transition-state theory on r²SCAN+rVV10 predicts that the reaction [C4H9S]* + SiH3(NiPr2) → NiPr2* + [C4H9S]SiH3 (SiH3(NiPr2) = (diisopropylamino)silane) at a full inhibitor layer of butanethiol (bound by BuSH → C4H9S* + ½ H2; 6.1 per nm²) on clean copper (111) surface (1.48 nm² cell, gas at 10 Pa) (remark: not checked against measurements; a surface atom is drawn up, over an unknown barrier; an inhibitor lifts off the surface, over an unknown barrier; from a constrained structure, not a true saddle; with estimated vibrations) has a log10 of the first-order pre-exponential factor for reaction of the adsorbed species in s⁻¹ at 250 °C of 12.4 and a log k (base 10, k in s⁻¹) for the surface reaction from the adsorbed state at 250 °C of -25.0.
transition-state theory on r²SCAN+rVV10 gives the reaction [C5H9O2]* + Ru(EtCp)2 → EtCp* + [C5H9O2]Ru(EtCp) (Ru(EtCp)2 = bis(ethylcyclopentadienyl)ruthenium) at a full inhibitor layer of pivalic acid (bound by tBuCOOH + OH* → C5H9O2* + H2O; 2.8 per nm²) on a-SiO$_2$ (4.1 OH/nm²) (1.45 nm² cell, gas at 10 Pa) (remark: not checked against measurements; from a constrained structure, not a true saddle; one patch of a glass that a learned potential made; the slab has a lower form; with estimated vibrations) a log10 of the first-order pre-exponential factor for reaction of the adsorbed species in s⁻¹ at 250 °C of 11.1 and a log k (base 10, k in s⁻¹) for the surface reaction from the adsorbed state at 250 °C of -34.8.
transition-state theory on r²SCAN+rVV10 predicts that the reaction N-H* + Ru(tmm)(CO)3 → N-Ru(CO)3(tmm·H)* (Ru(tmm)(CO)3 = tricarbonyl(trimethylenemethane)ruthenium) at a full inhibitor layer of trichloro(propyl)silane (bound by Si(nPr)Cl3 + H* → SiC3H7Cl2* + HCl; 2.6 per nm²), less one molecule per cell, on amorphous Si3N4 with 4.3 NH2 and 4.3 NH per nm² (1.16 nm² cell, gas at 10 Pa) (remark: not checked against measurements; from a constrained structure, not a true saddle; its edge-sharing tetrahedra may be unusually reactive; one patch of a glass that a learned potential made; the slab has a lower form; the true top may be higher; with estimated vibrations) has a log10 of the first-order pre-exponential factor for reaction of the adsorbed species in s⁻¹ at 250 °C of 13.2 and a log k (base 10, k in s⁻¹) for the surface reaction from the adsorbed state at 250 °C of -1.7.
transition-state theory on r²SCAN+rVV10 gives the reaction O-H* + HfCp(OMe)3 → O-Hf(OMe)3* + CpH (HfCp(OMe)3 = (cyclopentadienyl)trimethoxohafnium) on amorphous MoO$_3$ with 4.1 OH/nm² (model of the native oxide on Mo) (1.46 nm² cell, gas at 10 Pa) (remark: this method missed its lab check on sticking probabilities; includes a rearrangement of the surface; one patch of a glass that a learned potential made; with estimated vibrations) a log10 of the first-order pre-exponential factor for reaction of the adsorbed species in s⁻¹ at 250 °C of 13.6 and a log k (base 10, k in s⁻¹) for the surface reaction from the adsorbed state at 250 °C of 4.5.
transition-state theory on r²SCAN+rVV10 predicts that the reaction Mo(MeCp)(CO)2(NO) → MoC8H7NO3* (in which the surface's Si-Si bond parts; Mo(MeCp)(CO)2(NO) = dicarbonyl(methylcyclopentadienyl)(nitrosyl)molybdenum) on silicon (100) surface, 2×1 dimer reconstruction, with one hydrogen atom on each dimer atom (1.18 nm² cell, gas at 10 Pa) (remark: this method missed its lab check on sticking probabilities; a higher saddle may lie on the way; with estimated vibrations) has a log10 of the first-order pre-exponential factor for reaction of the adsorbed species in s⁻¹ at 250 °C of 12.7 and a log k (base 10, k in s⁻¹) for the surface reaction from the adsorbed state at 250 °C of -11.5.
transition-state theory on r²SCAN+rVV10 predicts that the reaction MoO2Cl2 → MoO2Cl* + Cl* at a full inhibitor layer of acetylacetone (enol) (bound by Hacac → C5H7O2* + ½ H2; 2.5 per nm²) on clean ruthenium (0001) surface (1.57 nm² cell, gas at 10 Pa) (remark: not checked against measurements; from a constrained structure, not a true saddle; the top may be a constrained point on the way into the layer; with estimated vibrations) has a log10 of the first-order pre-exponential factor for reaction of the adsorbed species in s⁻¹ at 400 °C of 13.2 and a log k (base 10, k in s⁻¹) for the surface reaction from the adsorbed state at 400 °C of 8.0.
transition-state theory on r²SCAN+rVV10 gives the reaction [C8H20NSi]* + Hf(NMe2)4 → NMe2* + [C8H20NSi]Hf(NMe2)3* (Hf(NMe2)4 = tetrakis(dimethylamido)hafnium) at a full inhibitor layer of butyl(dimethylamino)dimethylsilane (bound by SiMe2(nBu)(NMe2) → SiC8H20N* + ½ H2; 2.0 per nm²) on clean tungsten (110) surface (1.48 nm² cell, gas at 10 Pa) (remark: not checked against measurements; from a constrained structure, not a true saddle; with estimated vibrations) a log10 of the first-order pre-exponential factor for reaction of the adsorbed species in s⁻¹ at 250 °C of 8.5 and a log k (base 10, k in s⁻¹) for the surface reaction from the adsorbed state at 250 °C of -17.9.
transition-state theory on r²SCAN+rVV10 gives the reaction [C6H6N]* + Ru(tmm)(CO)3 → [C6H6N]Ru(tmm)(CO)2* + CO (Ru(tmm)(CO)3 = tricarbonyl(trimethylenemethane)ruthenium) at a full inhibitor layer of aniline (bound by aniline + OH* → C6H6N* + H2O; 2.7 per nm²), less one molecule per cell, on a-TiO$_2$ (4.1 OH/nm²) (1.46 nm² cell, gas at 10 Pa) (remark: not checked against measurements; from a constrained structure, not a true saddle; one patch of a glass that a learned potential made; with estimated vibrations) a log10 of the first-order pre-exponential factor for reaction of the adsorbed species in s⁻¹ at 250 °C of 12.8 and a log k (base 10, k in s⁻¹) for the surface reaction from the adsorbed state at 250 °C of -5.3.
transition-state theory on r²SCAN+rVV10 predicts that the reaction Mo(CO)6 → Mo(CO)5* + CO at a full inhibitor layer of ethanethiol (bound by EtSH + OH* → C2H5S* + H2O; 4.5 per nm²) on a-Al$_2$O$_3$ (7.2 OH/nm²) (1.11 nm² cell, gas at 10 Pa) (remark: not checked against measurements; from a constrained structure, not a true saddle; one patch of a glass that a learned potential made; the slab has a lower form; with estimated vibrations) has a log10 of the first-order pre-exponential factor for reaction of the adsorbed species in s⁻¹ at 250 °C of 12.8 and a log k (base 10, k in s⁻¹) for the surface reaction from the adsorbed state at 250 °C of -14.5.
transition-state theory on r²SCAN+rVV10 gives the reaction BCl3 → BCl2* + Cl* on a-HfO$_2$ (6.7 OH/nm²) (1.19 nm² cell, gas at 10 Pa) (remark: this method missed its lab check on sticking probabilities; includes a surface proton's move; one patch of a glass that a learned potential made; other bonds change too) a log10 of the first-order pre-exponential factor for reaction of the adsorbed species in s⁻¹ at 250 °C of 13.2 and a log k (base 10, k in s⁻¹) for the surface reaction from the adsorbed state at 250 °C of 12.0.
transition-state theory on r²SCAN+rVV10 gives the reaction SiCl4 → SiCl3* + Cl* on amorphous Si$_2$N$_2$O with surface coverages of 1.7 nm⁻² for NH$_2$, 3.4 nm⁻² for OH and 3.4 nm⁻² for NH (1.18 nm² cell, gas at 10 Pa) (remark: this method missed its lab check on sticking probabilities; its edge-sharing tetrahedra may be unusually reactive; one patch of a glass that a learned potential made; the slab has a lower form; with estimated vibrations) a log10 of the first-order pre-exponential factor for reaction of the adsorbed species in s⁻¹ at 250 °C of 10.6 and a log k (base 10, k in s⁻¹) for the surface reaction from the adsorbed state at 250 °C of 5.4.
transition-state theory on r²SCAN+rVV10 gives the reaction HfCl4 → HfCl4* (between the inhibitors) at a full inhibitor layer of butanal (bound by butanal → C4H7O* + ½ H2; 5.6 per nm²), less one molecule per cell, on pristine (100) surface of TiN (1.78 nm² cell, gas at 10 Pa) (remark: not checked against measurements; from a constrained structure, not a true saddle; the top may be a constrained point on the way into the layer; with estimated vibrations) a log10 of the first-order pre-exponential factor for reaction of the adsorbed species in s⁻¹ at 250 °C of 12.1 and a log k (base 10, k in s⁻¹) for the surface reaction from the adsorbed state at 250 °C of 10.4.
transition-state theory on r²SCAN+rVV10 gives the reaction RuCpEt(CO)2 → Ru(C5H5)(CO)2* + Et* (RuCpEt(CO)2 = dicarbonyl(cyclopentadienyl)(ethyl)ruthenium) on m-ZrO$_2$($\bar{1}$11) hydroxylated with 4.5 bridging OH nm⁻² (1.33 nm² cell, gas at 10 Pa) (remark: this method missed its lab check on sticking probabilities; a higher saddle may lie on the way; a lower path may exist; the saddle covers only part of the step; with estimated vibrations) a log10 of the first-order pre-exponential factor for reaction of the adsorbed species in s⁻¹ at 250 °C of 13.5 and a log k (base 10, k in s⁻¹) for the surface reaction from the adsorbed state at 250 °C of -5.2.
transition-state theory on r²SCAN+rVV10 gives the reaction BuSH → SBu* + H* (by S-H scission; BuSH = butanethiol) on disordered RuO2 layer on Ru(0001), with 3.8 OH per nm² (a model of ruthenium's native oxide) (1.57 nm² cell, gas at 10 Pa) (remark: this method missed its lab check on sticking probabilities; one patch of a glass that a learned potential made) a log10 of the first-order pre-exponential factor for reaction of the adsorbed species in s⁻¹ at 250 °C of 13.1 and a log k (base 10, k in s⁻¹) for the surface reaction from the adsorbed state at 250 °C of 10.9.
transition-state theory on r²SCAN+rVV10 predicts that the reaction Mo(NMe2)4 → Mo(NMe2)3* + NMe2* (Mo(NMe2)4 = tetrakis(dimethylamido)molybdenum) on clean platinum (111) surface (1.07 nm² cell, gas at 10 Pa) (remark: this method missed its lab check on sticking probabilities; a higher saddle may lie on the way; crowded by its periodic images; its electronic state is in doubt; other bonds change too) has a log10 of the first-order pre-exponential factor for reaction of the adsorbed species in s⁻¹ at 250 °C of 13.0 and a log k (base 10, k in s⁻¹) for the surface reaction from the adsorbed state at 250 °C of 7.2.
transition-state theory on r²SCAN+rVV10 gives the reaction [C2H5O]* + Hf(NMe2)4 → NMe2* + [C2H5O]Hf(NMe2)3 (Hf(NMe2)4 = tetrakis(dimethylamido)hafnium) at a full inhibitor layer of ethanol (bound by EtOH → C2H5O* + ½ H2; 5.4 per nm²), less one molecule per cell, on clean cobalt (0001) surface (1.47 nm² cell, gas at 10 Pa) (remark: not checked against measurements; an unconfirmed saddle; the reference layer relaxed to a lower form; with estimated vibrations) a log10 of the first-order pre-exponential factor for reaction of the adsorbed species in s⁻¹ at 250 °C of 9.9 and a log k (base 10, k in s⁻¹) for the surface reaction from the adsorbed state at 250 °C of -3.3.